Calculated properties

Within SCAN+rVV10, the neutral boron interstitial in HfZr4TiSi4 in No. 83 (30-atom simulation cell) is found to have a density of states within about 0.4 eV of the Fermi level of 0.635 states/eV per atom.

Within HSE06, Ta3NbC2N2 in P-6m2 is found to have a density of states within about 0.4 eV of the Fermi level of 0.418 states/eV per atom.

Ti3VC2N2 in No. 8 was studied in HISS, where its density of states within about 0.2 eV of the Fermi level equals 0.271 states/eV per atom.

Within PBEsol, platinum-site silver (next to 1 Al, 7 Pt and 4 Zn) in Pt5Zn2Al in No. 55 (1/20 substitution) is found to have a substitution energy of 0.47 eV.